First-principles data

* CuInLa2 in Fm-3m: DFT (PBEsol) lowest q = 0 optical phonon frequency ν_opt (minus sign if imaginary) 21.72 1/cm
* Ni3Ca2 in P-3m1: r2SCAN meta-GGA lowest q = 0 optical phonon frequency ν_opt (minus sign if imaginary) 81.60 1/cm
* Y2SH4 in R-3m: MACE-MPA-0 (machine-learned potential) lowest q = 0 optical phonon frequency ν_opt (minus sign if imaginary) 106.7 1/cm
* Cd2AgGaTe4 in I-42m, on the lattice of Mg2AgGaTe4: r2SCAN meta-GGA lowest q = 0 optical phonon frequency ν_opt (minus sign if imaginary) 29.29 1/cm